Simulation summary

LaZr7Si8 (Cm) by PET-OMAD-S (machine-learned potential) => compression modulus 126 GPa
Sr2CuNi3P4 (P-4m2) by PET-OMat-S (machine-learned potential) => compression modulus 98 GPa
CaIr2Pb7 (I4/mmm) by r2SCAN => compression modulus 66 GPa
CsPH (C2/m) by PET-MAD-S 1.6 (machine-learned potential) => compression modulus 11 GPa